DFT results

diamond cubic Si (Fd-3m), Tl on Si's site, charge 0, spin 1/2, about C3v symmetry, nucleus: Si with 4 Si at 2.33 to 2.36 Å, 2.33 Å from the atom with the most spin, mean of 3 alike | DD-PBE0 on HSE06 geometries (remark: probably depends on the cell's size) | net spin on the atom (in its Voronoi cell) 0.018 electrons